Calculated properties

HoYCr₂O₈ in F222 was studied in r²SCAN+U shifted to the HSE06 gap (remark: 4f levels left out), where its theoretical optical absorption onset relative to E_g equals 0.34 eV, its photon energy at which the direct absorption coefficient reaches 10 μm⁻¹ equals 2.34 eV, its optical absorption coefficient for vertical transitions at a wavelength of 589 nm equals 0.00 per μm and its η_max of an ideal 0.5 μm thick solar cell (direct transitions only) equals 9.3 %.

Within r²SCAN+rVV10, Tl2MnTi2Se6 in C2/m is found to have an abs(m_spin) on Mn (SOC) of 4.25 Bohr magnetons, an abs(m_spin) on Ti (SOC) of 0.17 Bohr magnetons and a total spin mag. moment incl. SO coupling of 4.99 μB per formula unit.